Simulation summary

Task: estimate the r2SCAN result for Au1 Gd1 Ni4 (space group No. 216).
Answer: B0 157 GPa